First-principles data

PdCo (P-3m1); DFT (PBE); Drude plasma energy (along c) 5.007 eV; resistivity times mean free path, ρλ (mean over directions) 7.774 10⁻¹⁶ Ω m²; resistivity times mean free path, ρλ (in the basal plane) 6.659 10⁻¹⁶ Ω m²; resistivity times mean free path, ρλ (along c) 11.68 10⁻¹⁶ Ω m²
PtNi (P-6m2); DFT (PBEsol); Drude plasma energy (along c) 4.987 eV; resistivity times mean free path, ρλ (mean over directions) 5.689 10⁻¹⁶ Ω m²; resistivity times mean free path, ρλ (in the basal plane) 5.423 10⁻¹⁶ Ω m²; resistivity times mean free path, ρλ (along c) 6.310 10⁻¹⁶ Ω m²
PdNi (P63/mmc); DFT (PBE); Drude plasma energy (along c) 5.383 eV; resistivity times mean free path, ρλ (mean over directions) 5.832 10⁻¹⁶ Ω m²; resistivity times mean free path, ρλ (in the basal plane) 5.777 10⁻¹⁶ Ω m²; resistivity times mean free path, ρλ (along c) 5.947 10⁻¹⁶ Ω m²